DFT results

crystal	space group	theory	result
tetragonal La₂ScAs₂	P4/mbm, #127	r2SCAN+rVV10	plasma energy 2.53 eV; root-mean-square Fermi velocity 2.79 ×10⁵ m/s; ρ_0 × λ 23.9 ×10⁻¹⁶ Ω m²; ħω_p,min 2.50 eV; ħω_p (max) 2.60 eV; electrical resistivity times electron mean free path (ρ·λ) for transport along the best axis 22.5 ×10⁻¹⁶ Ω m²
monoclinic C₁₀H₁₆O	P2₁, #4	r2SCAN+rVV10	electron occupation of the 2p subshell per carbon atom 2.9; C 2p-band center vs. VBM (occupied states) -4.39 eV; electron occupation of the 1s subshell per hydrogen atom 0.7; H 1s-band center vs. VBM (occupied states) -4.82 eV; electron occupation of the 2p subshell per oxygen atom 4.6; O 2p-band center vs. VBM (occupied states) -3.55 eV
monoclinic La₂AgAu	Pm, #6	r²SCAN	interband ε_2 at 0.5 eV 81; interband ε_2 at 0.75 eV 48; interband ε_2 at 1 eV 37; interband ε_2 at 1.25 eV 29; interband ε_2 at 1.5 eV 19; interband ε_2 at 2 eV 10
hexagonal ScHS	P-6m2, #187	r²SCAN	electron effective mass m* 0.88 m_e